First-principles data

1. Nb₄GdSe₈ (P6₃/mmc): r2SCAN crystal density 6.27 g/cc, energy relative to competing phases -10 meV atom⁻¹, cohesive energy of the solid 5.11 eV per atom, DOS at the Fermi level 0.24 per eV per atom
2. Sc₅Lu₅CaSiO₁₈ (Pmc2₁): r2SCAN0 crystal density 6.44 g/cc
3. Sn₆Zr₅Se₁₆ (Cm): rev-vdW-DF2 crystal density 5.59 g/cc, energy relative to competing phases 25 meV atom⁻¹, DOS at the Fermi level 0.22 per eV per atom
4. Zn₂Rh₃P (P4₁32): r2SCAN crystal density 9.17 g/cc, energy relative to competing phases 125 meV atom⁻¹, cohesive energy of the solid 4.27 eV per atom, DOS at the Fermi level 0.19 per eV per atom
5. Zr₂KSbTe₂ (P3̄m1): r2SCAN+rVV10 crystal density 5.71 g/cc, energy relative to competing phases 25 meV atom⁻¹, cohesive energy of the solid 4.49 eV per atom, DOS at the Fermi level 0.34 per eV per atom
6. LaKTe₂ (R3̄m): r2SCAN+rVV10 crystal density 4.69 g/cc, energy relative to competing phases -90 meV atom⁻¹, cohesive energy of the solid 4.28 eV per atom
7. Ag₃O (P3̄1m): r2SCAN crystal density 9.25 g/cc, energy relative to competing phases -17 meV atom⁻¹, cohesive energy of the solid 2.99 eV per atom, DOS at the Fermi level 0.14 per eV per atom
8. Mn₂GeO₆ (P3̄1m): r2SCAN crystal density 5.71 g/cc, energy relative to competing phases 75 meV atom⁻¹, cohesive energy of the solid 4.91 eV per atom
9. In₃Rh₂Te (Fmm2): r2SCAN crystal density 9.34 g/cc, energy relative to competing phases 146 meV atom⁻¹, cohesive energy of the solid 3.75 eV per atom, DOS at the Fermi level 0.53 per eV per atom
10. W7Tc5Zn2Si22H (Cm), no spin: r2SCAN crystal density 8.75 g/cc, cohesive energy of the solid 5.59 eV per atom, DOS at the Fermi level 0.165 per eV per atom
11. Ni₄YCa (Immm): r2SCAN crystal density 5.82 g/cc, energy relative to competing phases 93 meV atom⁻¹, cohesive energy of the solid 4.32 eV per atom, DOS at the Fermi level 0.55 per eV per atom
12. SnPt₆Hf (P4/mmm): r2SCAN crystal density 18.80 g/cc, energy relative to competing phases 12 meV atom⁻¹, cohesive energy of the solid 6.23 eV per atom, DOS at the Fermi level 0.22 per eV per atom
13. SrPb2In2O8 (P21/m): r2SCAN crystal density 7.46 g/cc, energy relative to competing phases 72 meV atom⁻¹, cohesive energy of the solid 4.30 eV per atom
14. InCuSiS₄ (I4̄): r2SCAN+rVV10 crystal density 3.86 g/cc, energy relative to competing phases 13 meV atom⁻¹, cohesive energy of the solid 4.10 eV per atom
15. Al₇Ru₂Ni₆Si₂ (P3̄1m): r2SCAN crystal density 6.33 g/cc, energy relative to competing phases 55 meV atom⁻¹, cohesive energy of the solid 5.04 eV per atom, DOS at the Fermi level 0.48 per eV per atom
16. Rh₂V₃B₄ (Immm): r2SCAN crystal density 7.61 g/cc, energy relative to competing phases 70 meV atom⁻¹, cohesive energy of the solid 6.18 eV per atom, DOS at the Fermi level 0.63 per eV per atom
17. CrCaSrF₇ (Pnma): r2SCAN+U crystal density 3.64 g/cc, energy relative to competing phases 1 meV atom⁻¹
18. Al₄HgMg₃Se₁₀ (C2): r2SCAN crystal density 4.15 g/cc, energy relative to competing phases 16 meV atom⁻¹, cohesive energy of the solid 3.61 eV per atom
19. Mg₉Zn₂O₁₁HF (R3̄m): r2SCAN+rVV10 crystal density 4.09 g/cc, energy relative to competing phases 28 meV atom⁻¹, cohesive energy of the solid 4.97 eV per atom
20. V₈Y₇O₂₄ (P1): r2SCAN crystal density 5.38 g/cc, energy relative to competing phases 17 meV atom⁻¹, cohesive energy of the solid 6.69 eV per atom
21. Ge₃N₄ (germanium nitride) (I4̄3d): r2SCAN crystal density 5.74 g/cc, energy relative to competing phases 57 meV atom⁻¹, cohesive energy of the solid 4.47 eV per atom; vs experimental value: Ge3N4 (phase not stated): density 5.24 g/cm³ (298 K)
22. K₃PO₄ (tripotassium phosphate) (Pnma): r2SCAN crystal density 2.63 g/cc, energy relative to competing phases -186 meV atom⁻¹, cohesive energy of the solid 4.56 eV per atom; vs experimental value: density 2.56 g/cm³ (298 K)
23. BaTe2 (I4/mcm): r2SCAN+rVV10 crystal density 5.61 g/cc, energy relative to competing phases -7 meV atom⁻¹, cohesive energy of the solid 3.82 eV per atom
24. Hf15Ti4C16As4 (P-3m1): r2SCAN+rVV10 crystal density 10.90 g/cc, energy relative to competing phases 37 meV atom⁻¹, cohesive energy of the solid 7.61 eV per atom, DOS at the Fermi level 0.25 per eV per atom
25. V₃Tl₂HS₆ (P6₃/mcm): r2SCAN+rVV10 crystal density 5.63 g/cc, cohesive energy of the solid 4.20 eV per atom, DOS at the Fermi level 0.107 per eV per atom
26. layered Li2MnO3 (C2/m): r2SCAN+rVV10 crystal density 4.00 g/cc, energy relative to competing phases -86 meV atom⁻¹, cohesive energy of the solid 4.84 eV per atom; vs experimental value: density 3.9 g/cm³ (monoclinic)
27. InCaN (Cmcm): r2SCAN+rVV10 crystal density 5.30 g/cc, energy relative to competing phases -62 meV atom⁻¹, cohesive energy of the solid 4.02 eV per atom, DOS at the Fermi level 0.04 per eV per atom
28. In₂Y₃CsSe₆ (P1̄): r2SCAN+rVV10 crystal density 4.91 g/cc, cohesive energy of the solid 4.63 eV per atom
29. LuNiB4 (Pbam): r2SCAN crystal density 8.34 g/cc, energy relative to competing phases -8 meV atom⁻¹, cohesive energy of the solid 6.22 eV per atom, DOS at the Fermi level 0.29 per eV per atom
30. Ca2Bi12Se21 (R-3): r2SCAN+rVV10 crystal density 7.03 g/cc, energy relative to competing phases 48 meV atom⁻¹, cohesive energy of the solid 3.22 eV per atom, DOS at the Fermi level 0.35 per eV per atom
31. MgNd₂GeO₆ (P2₁/c): r2SCAN crystal density 6.95 g/cc, energy relative to competing phases -23 meV atom⁻¹
32. MgInAsTe (P3m1): r2SCAN+rVV10 crystal density 4.64 g/cc, energy relative to competing phases 56 meV atom⁻¹, cohesive energy of the solid 3.15 eV per atom